| Formula | Space group | System | Functional | Mean electron mass [m_e] |
|---|---|---|---|---|
| SbGaCl₆ | C2 | - | PBEsol | 1.56 |
| zinc-blende BeSe | F-43m | -1% biaxial strain in the (111) plane | PBEsol | 0.34 |